bare (111) face of copper, full inhibitor layer of benzotriazole (bound by benzotriazole → C6H4N3* + ½ H2), 1.48 nm² cell, 4.7 molecules per nm² | r2SCAN+rVV10 | mean length of the N-Cu bonds to the surface 2.02 Å | mean Bader charge of a molecule's largest adsorbed fragment -0.60 e | change in the cell's dipole moment from the uninhibited surface (positive if its positive end points outward) 0.99 e Å